Mg2Pt4AlGa3 (Fmm2) by r2SCAN meta-GGA → density of electronic states g(E) within roughly 0.4 eV on either side of the Fermi level 0.337 states/eV per atom
AgPtCu<sub>2</sub> (P2/c), (001) in-plane biaxial strain of -1% by DFT (PBEsol) → density of electronic states g(E) within roughly 0.2 eV on either side of the Fermi level 0.370 states/eV per atom, elastic strain energy 2.910 meV atom⁻¹, half-trace of the in-plane stress tensor (compression negative) -3.259 GPa